Computed values

We ran r2SCAN+rVV10 on SeF [P1] and found that its calculated band-gap energy is 2.10 eV.